DFT results

DFT (PBEsol) predicts that monoclinic MgP4 in P2_1/c, monoclinic (pressure: 2.5 GPa) has a lowest optical phonon at the zone centre (negative if imaginary) of 122.3 cm⁻¹, a mean lattice thermal conductivity at 300 K of 9.207 W/(m K) and a mean lattice thermal conductivity at 300 K with a single isotope of each element of 9.296 W/(m K).